InAlO3 in C2/m; DFT (PBE); computed widest gap near the Fermi level: 2.323 eV; computed gap between filled and empty levels: 2.323 eV
ordered Sn0.5Si0.5O2 in Pmn2_1, (100) face, 4.4 Å film; DFT (PBEsol) (remark: doubtful: the gap is so narrow that the bands may be crossed or inverted); computed smallest direct gap: 0.057 eV
ordered In0.8Al0.2P in Cm, substitutional cadmium on the indium site (site 2 of 4), 1 in 12; DFT (PBE) (remark: doubtful: it includes the strain energy of another functional's geometry); substitution energy: 0.91 eV
HfZrZn, (110) film, about 9 Å thick, with Ag for the outermost Zn; RPBE; computed band gap: 0.00 eV
HfZrGeSnO8 in I-4, neutral H interstitial, 24-atom cell, from the pure elements; PET-OMat-S (machine-learned potential); defect formation energy: 2.92 eV
Ga3Te2Se in Cm; PBE+D3(BJ); volume: 28.1 Å³ per atom
ZrSiN2O in Cm; DFT (PBEsol); density: 3.813 g/cm³; mean distance to the nearest neighbour: 1.778 Å; lattice constant a: 5.493 Å; lattice constant b: 9.833 Å; lattice constant c: 5.343 Å; β of the conventional cell: 99.58 °
D019 Mg0.25Cd0.75 in P6_3/mmc, (0001) face, 5.0 Å film; DFT (PBEsol); surface energy: 0.56 J/m²